Simulation summary

* gold (10-11) [Fm-3m], 12.1 Å thick film: r2SCAN surface energy per unit area 0.91 J/m2; vs lab value: Au (Fm-3m): mean surface energy = 1.4 J/m² (solid-vapor)